DFT results

We ran a collision-limit estimate on ωB97M(2)//PBE0-D3(BJ) on the gas-phase reaction Ir(C5Me5)(C2H4)2 → Ir(C2H4)2 + C5Me5 (remark: not checked against measurements; far from the other functionals) and found that its log10 of an upper bound on the high-pressure rate constant in s⁻¹ at 200 °C is -24.2, its log10 of an upper bound on the high-pressure rate constant in s⁻¹ at 300 °C is -16.3 and its log10 of an upper bound on the high-pressure rate constant in s⁻¹ at 400 °C is -10.8.

We ran rev-vdW-DF2//r2SCAN+rVV10 on adsorbed TiBr₄ on an unsupported MoS₂ monolayer (0.72 intact molecules per nm²) (remark: not checked against measurements) and found that its adsorption energy, negative when adsorption is favourable is -0.46 eV.

When a bilayer of α-In2Se3 (fourfold side down) in AbBcA AbBcA stacking (stacking listed bottom to top, anions in uppercase) is calculated with rev-vdW-DF2 (remark: not checked against measurements; rough, as the gap is nearly or fully closed; a layer's own planes slip at some shifts, so it may keep its form only by symmetry; sensitive to the choice of valence shells), the energy relative to AbBcA BcCaB stacking is 108.68 meV per unit cell and the perpendicular distance between facing atomic planes of neighbouring layers is 3.782 Å.

We ran HISS on chlorine substituting for oxygen in amorphous indium gallium zinc oxide (In:Ga:Zn = 4:2:3) (avg. over sites) (remark: a learned potential made the glass; not checked against measurements; some of its traps are shallow in r2SCAN, and may ionise in a larger cell) and found that its charge-state transition level (1+/1−) under the CBM is -0.69 eV.

We ran r2SCAN on PBEsol geometries on substitutional Ir on the Mo site at the 1/2⟨111⟩ edge dislocation in molybdenum in #229 (slip vector 1/2⟨111⟩ on (110), line sense along ⟨112⟩, one defect per 7.7 Å of dislocation length) (remark: this method missed its lab check in other metals) and found that its defect–dislocation binding energy, positive for attraction is 1.12 eV.

When polar orthorhombic (Pca21) ZrO2 with Si on 3.12% of the cation sites and uncompensated vacancies on 3.12% of the O sites (stress-free, one quasi-random Zr31SiO62 cell, uniform polarization reversal through the tetragonal structure) is calculated with r2SCAN+rVV10, the average anion displacement relative to the cations is 0.550 Å and the Z* of an anion averaged over its travel is -1.96 e.

We ran rev-vdW-DF2//r2SCAN+rVV10 on the reaction Zn* + B(CH3)3(g) → [1 B in Zn's place, with 1 CH3 adsorbed]* + Zn(CH3)2(g) at a top Zn atom (originally bonded to 3 O) on clean (101̄0)-oriented slab of wurtzite ZnO (surface unit cell of 1.34 nm²) (remark: not checked against measurements) and found that its ΔE_rxn of the conversion is -1.11 eV.

We ran r2SCAN+rVV10 on the reaction [C4H9S]* + MoCl5 → Cl* + [C4H9S]MoCl4 at a full inhibitor layer of butanethiol (bound by BuSH + OH* → C4H9S* + H2O; 5.6 per nm²), less one molecule per cell, on Cu native-oxide surrogate, Cu₂O(100) with 5.6 bridging OH per square nanometer (1.43 nm² surface unit cell) (remark: not checked against measurements) and found that its reaction energy from the separated reactants to the separated products is 0.08 eV.

When an In atom (with a share of the trapped electrons; neighbours O at 2.06, 2.13, 2.25 and 2.27 Å; nearest metal Zn at 3.18 Å; 1.96 Å from the defect) at an O vacancy holding one H (charge -1; as H on metal; the missing O was bonded to 1 In, 1 Ga and 1 Zn; nearest metals In at 1.7 Å, In at 2.0 Å, In at 2.3 Å, Zn at 2.3 Å and Zn at 3.7 Å) in amorphous In-Ga-Zn-O (In:Ga:Zn = 5:1:6) is calculated with r2SCAN ΔSCF (remark: not checked against measurements; a learned potential made the glass; the structure isn't a minimum in HSE06; metals trap two of the electrons, and in HSE06 such forms are almost never as stable as charge +1; without the cell's charged background, about 0.2 eV higher per unit of positive charge), the In 3d BE shift vs. mean In BE of the defect-free film is -0.39 eV.

When the gas-phase dissociative ionization e⁻ + i-C3F7I → CF3CICF3 + F⁺ + 2 e⁻ (parent molecule: heptafluoro-2-iodopropane) is calculated with PBE0-D3(BJ)//ωB97X-D3(BJ), the minimum energy thermochemically required for the reaction at 0 K is 21.68 eV.

When atomic O adsorbed on α-quartz SiO2(0001) with 9.7 F per nm² (coverage of 0.70 × 10¹⁴ cm⁻²) is calculated with rev-vdW-DF2//r2SCAN+rVV10 (remark: not checked against measurements; a bond of the surface opens), the adsorption energy, negative when adsorption is favourable is -1.43 eV and the E_ad referenced to 0.5 O₂ is 1.65 eV.

We ran scalar-relativistic r2SCAN on an isolated system of one neutral iron atom and one neutral thallium atom (lowest-lying state found, unrestricted orbitals) and found that its mean-square total spin ⟨S²⟩ at a distance of 1.4 Å is 1.46, its mean-square total spin ⟨S²⟩ at a distance of 1.5 Å is 1.62, its mean-square total spin ⟨S²⟩ at a distance of 1.6 Å is 4.15, its mean-square total spin ⟨S²⟩ at a distance of 1.8 Å is 4.17, its mean-square total spin ⟨S²⟩ at a distance of 2 Å is 3.96 and its mean-square total spin ⟨S²⟩ at a distance of 2.2 Å is 4.05.

We ran optB88-vdW on rev-vdW-DF2 geometries on an ordered monolayer of the silanetriol C12H12O3Si (O-H* + R-Si(OH)3 → O-Si(OH)2R* + H2O, R = biphenyl-4-yl) on hydroxyl-terminated α-Al₂O₃(0001) (bridging OH, 15.3 nm⁻²) (remark: not checked against measurements; the silanes aren't cross-linked; a small difference, which magnifies errors) and found that its grafting energy per additional molecule between grafting densities of 3.41 and 5.11 nm⁻² (negative = favourable) is 2.0 eV.

When an O atom (bonded to 1 In, 2 Ga and 1 Zn; 3.62 Å from the defect) at interstitial H (charge +1; as a hydroxyl; nearest metals Ga at 2.3 Å, Zn at 2.6 Å, In at 2.8 Å, In at 2.9 Å and In at 3.0 Å) in amorphous InGaZnO₄ (a-InGaZnO₄) is calculated with r2SCAN meta-GGA (remark: not checked against measurements; a learned potential made the glass; includes a lasting rearrangement of the glass; without the cell's charged background, about 0.2 eV higher per unit of positive charge; with the core hole its sign may differ), the initial-state O 1s binding energy relative to the average for oxygen in the defect-free film is 0.82 eV and the change in the atom's initial-state O 1s binding energy on introducing the defect is 0.37 eV.

We ran r2SCAN+rVV10 on the reaction Si-CH3 + HF → Si-F + CH4 of one molecule with one Si-CH3 bond in OSG (SiCOH) with one methyl group per Si atom (modeled as Si₂₂C₂₂O₃₃H₆₆) (at one 1.85 Å Si–C linkage selected for a low-energy saddle point, target Si bonded to 2 O and 2 C, leaving C to 3 H and 1 Si, with Si–C–X angles of 111°, 111° and 113°) (remark: the glass is a bond-switching model) and found that its zero-point vibrational energy correction for the pre-reactive complex with respect to the separated molecule and glass is 0.08 eV, its ΔE_ZPE at the TS (vs. free gas + empty glass) is -0.01 eV and its ZPVE correction to the reaction energy (free molecule and guest-free glass as reactants, by-product released to the gas phase) is 0.04 eV.

We ran r2SCAN+rVV10 on C₂H₄ on the bare iridium (111) surface (0.98 intact molecules per nm²) and found that its adsorbate net charge from Bader analysis is -0.12 e and its ΔWF on adsorption is -0.42 eV.

When the band of the wag of NH2 bonded to Si (mixed with the Si-N stretch of NH2 bonded to Si; 4 modes per cell) at the reacting site before the step N-H* + HfCl4 → N-HfCl3* + HCl on Si(100)-(2×1), with one NH2 and one H on each dimer, and every NH2 on the same side of the row (1.2 nm² cell) is calculated with rev-vdW-DF2 (remark: not checked against measurements), the I_IR per cell (E ⊥ surface) is 200 km/mol.

We ran r2SCAN ΔSCF on r2SCAN+rVV10 geometries on a Si atom (in SiH; bonded to H, and to 2 Ru of the surface) of reacted SiH3Cl (split into SiH (on Ru), 2 × H (on Ru) and Cl (on Al and Ru)) on clean RuAl(110) (coverage 1.00 × 10¹⁴ cm⁻²) (remark: not checked against measurements; other products may be lower) and found that its shift in Si 2p3/2 binding energy from that of Si bonded to 3 H and Cl in SiH₃Cl vapor, after adding the surface's pre-adsorption work function is -4.14 eV, its initial-state part of the Si 2p3/2 shift (relative to Si bonded to 3 H and Cl in gaseous SiH3Cl, after adding the adsorbate-free surface's work function) is -0.24 eV and its final-state (screening) part of the Si 2p3/2 shift (relative to Si bonded to 3 H and Cl in gaseous SiH3Cl, after adding the adsorbate-free surface's work function) is -3.90 eV.

When the initial uptake of tetrakis(dimethylamido)hafnium after the inhibitor trimethylamine (100 Pa; a layer with a one-molecule gap in each cell wherever it stays) on bare W(110) versus amorphous Si3N4 with 4.3 NH2 and 4.3 NH per nm² (precursor at 10 Pa) is calculated with transition-state theory on optB88-vdW//r2SCAN+rVV10 (no better than guessing on published processes) (remark: r2SCAN+rVV10 missed its lab check on sticking probabilities; first steps on ideal surfaces, not a film's selectivity; one patch of a glass that a learned potential made; the slab has a lower form; this approach missed its lab check on selectivity), the base-10 logarithm of the uptake rate on W(110) relative to Si₃N₄ at 150 °C is -11.8, the base-10 logarithm of the uptake rate on W(110) relative to Si₃N₄ at 250 °C is -9.9 and the base-10 logarithm of the uptake rate on W(110) relative to Si₃N₄ at 350 °C is -8.3.

When the gas-phase reaction AlHMe2 + HF → AlHMeF + CH4 is calculated with transition-state theory on ωB97M-V//PBE0-D3(BJ) (remark: not checked against measurements; the reactants first form a complex; the barrier from the reactants' complex may be much higher), the log10(k′/s⁻¹), with k′ the pseudo-first-order rate constant at 100 Pa co-reactant and 200 °C is 5.6, the log10(k′/s⁻¹), with k′ the pseudo-first-order rate constant at 100 Pa co-reactant and 300 °C is 5.2 and the log10(k′/s⁻¹), with k′ the pseudo-first-order rate constant at 100 Pa co-reactant and 400 °C is 4.9.

When Zn_Hf near the a-HfO₂/a-In₃GaZn₂O₈ interface (5.8 Å deep in the a-HfO₂ layer measured from interface 2, bonded to 6 O) is calculated with HSE06 hybrid DFT (remark: one site in one model), the integrated spin density in charge state -2 is 0.00 μ_B, the closest-neighbor bond length of the Zn atom, to O, charge state -2 is 1.965 Å and the IAO charge of the Zn atom, charge state -2 is 1.53 e.

When an In atom (bonded to 5 O and 1 H; to 6 O without the defect; 2.01 Å from the defect) at an O vacancy holding two H (charge 0; as two H on metals; the missing O was bonded to 3 In; nearest metals In at 2.0 Å, In at 2.1 Å, In at 2.3 Å, In at 2.8 Å and In at 3.3 Å) in amorphous In-Zn oxide (In:Zn = 5:1) is calculated with r2SCAN meta-GGA (remark: such values missed their lab check, which had only other elements; a learned potential made the glass), the ¹¹⁵In quadrupolar coupling constant C_Q is -145 MHz and the quadrupolar asymmetry is 0.89.

We ran r2SCAN on r2SCAN+rVV10 geometries on the 180° wall between polar domains on the (112̄0) plane of wurtzite Ga₀.₉₃₃Sc₀.₀₆₇N (armchair IDB, one random alloy configuration, 240 sites) (remark: not checked against measurements) and found that its areal energy density of the domain wall is 340 mJ/m² and its mean barrier for sideways motion of the flat domain wall by one step is 297 mJ/m².

When pseudomorphic Re on Pt(110) is calculated with r2SCAN+rVV10, the equi-biaxial in-plane strain referenced to volume-matched fcc (110) (positive = tensile) is 1.2 %.